Within r²SCAN+D3(BJ), a 2D sheet of GeSeTe (space group C2/m, #12) (1 monolayer) is found to have a cleavage energy of 0.37 J/m^2.
Within r²SCAN+D3(BJ), a 2D sheet of AsP (space group P3m1, #156) (2L) is found to have a cleavage energy of 0.33 J/m^2.